Simulation summary

## Ag1 Al1 Ge1 Se4 [I4̄, #82], (001) surface plane
r2SCAN+rVV10 results
specific surface energy: 0.69 J m⁻²

## GeOS [I212121], (001) surface
r2SCAN results
specific surface energy: 0.77 J m⁻²

## perovskite potassium metatantalate, (211) surface plane
r2SCAN results
specific surface energy: 1.07 J m⁻²

## La2ZnO4 [Pnma], (001) surface
r2SCAN results
specific surface energy: 0.92 J m⁻²

## B1 C2 F13 O1 Se1 [P1, #1], (11̄0) surface plane
r2SCAN+D4 results
specific surface energy: 0.06 J m⁻²

## Zr2N [R-3m], (10-17) surface
r2SCAN+rVV10 results
specific surface energy: 2.10 J m⁻²

## As1 F1 S1 [P2₁2₁2₁, #19], (011) surface plane
r2SCAN+rVV10 results
specific surface energy: 0.26 J m⁻²

## Bi2 Mo1 O6 [Pca2₁, #29], (110) surface plane
r2SCAN results
specific surface energy: 0.57 J m⁻²

## Hf2 In1 P1 [P6₃/mmc, #194], (101̄1) surface plane
r2SCAN results
specific surface energy: 1.41 J m⁻²

## Cs2 Ge1 Pb1 [I4₁/a, #88], (100) surface plane
r2SCAN results
remark: may be polar
specific surface energy: 0.22 J m⁻²

## Be2 Se1 Te1 [I4̄2d, #122], (103) surface plane
r2SCAN results
specific surface energy: 0.65 J m⁻²

## BeZnSn2As4 [I-4], (211) surface
r2SCAN results
specific surface energy: 0.74 J m⁻²

## thallium fluorosilicate [Fm3̄m, #225], (110) surface plane
r2SCAN+rVV10 results
specific surface energy: 0.25 J m⁻²

## Mo2 Tc1 U8 V1 [Pmmm, #47], (001) surface plane
LDA results
specific surface energy: 2.57 J m⁻²

## CdIn3SnP5 [C2221], (510) surface
r2SCAN+rVV10 results
specific surface energy: 0.85 J m⁻²

## Ga2 In1 Mg1 [P4/mmm, #123], (212) surface plane
r2SCAN results
remark: perhaps lowered by a distortion
specific surface energy: 0.50 J m⁻²

## Co1 Ge1 Pa1 [Pnma, #62], (102) surface plane, no spin
r2SCAN results
specific surface energy: 1.63 J m⁻²

## trifluorosulfonium tetrafluoroborate [Pnma, #62], (001) surface plane
r2SCAN+rVV10 results
specific surface energy: 0.16 J m⁻²

## Co3Ga3O8 [R-3m], (01-12) surface
r2SCAN results
specific surface energy: 1.43 J m⁻²

## Mg1 Se5 Zn4 [P3m1, #156], (101̄1) surface plane
r2SCAN results
specific surface energy: 0.49 J m⁻²

## Al3 Ru1 [I4/mmm, #139], (213) surface plane
r2SCAN results
specific surface energy: 1.22 J m⁻²

## Au1 S1 Tl1 [Cmcm, #63], (010) surface plane
r2SCAN results
specific surface energy: 0.24 J m⁻²

## Al1 As1 Ge2 Si2 [Imm2, #44], (031) surface plane
r2SCAN results
remark: may be polar
specific surface energy: 1.26 J m⁻²

## Ga4 In2 Li1 [Fmmm, #69], (131) surface plane
r2SCAN results
specific surface energy: 0.60 J m⁻²